First-principles data

SnNbO4 [Cm]; DFT-HSE06; calculated band gap: 1.96 eV
barium lanthanum selenide Ba₂La₂Se₅ [Cmce]; r2SCAN+rVV10; calculated band gap: 1.73 eV
calcium bismuth oxide CaBi₄O₈ [P1̄]; DFT-r2SCAN; calculated band gap: 1.05 eV
calcium bismuth manganese oxide Ca₃BiMn₄O₁₂ [Pm]; DFT-r2SCAN; calculated band gap: 0.00 eV